Calculated properties

When orthorhombic KCuTe (potassium copper telluride) (No. 63) is calculated with AM05 (remark: doubtful), the hole mass (harmonic mean over directions) is 0.833 m_e.
We ran HLE17 on monoclinic Ba1 O3 Sb1 (No. 12) (remark: doubtful) and found that its hole mass (harmonic mean over directions) is 0.731 m_e.
When hexagonal C1 La2 Se1 (No. 194) is calculated with mBEEF, the hole mass (harmonic mean over directions) is 0.706 m_e.
When tetragonal Be1 Li2 Si1 Te4 (No. 82) is calculated with TASK, the hole mass (harmonic mean over directions) is 0.430 m_e.